Simulation summary

Crystal & Case & Functional & Remark & Fermi contact term for ⁶⁹Ga [MHz] & Dipolar hyperfine coupling T(⁶⁹Ga) (A∥ = A$_{iso}$ + 2T) [MHz] \\
\hline
gallium mononitride & point defect $\mathrm{Ir_{i}}$, charge +2, spin 1/2, about Cs symmetry, nucleus: Ga with 4 N at 1.89 to 2.12 Å and 1 Ir at 2.54 Å, 2.54 Å from the atom with the most spin & r²SCAN on HSE06 geometries & this charge is never the stable one; the isotropic part lacks core polarization; in a test radical the isotropic part was over 25% off the all-electron value & -50.2 & 1.49 \\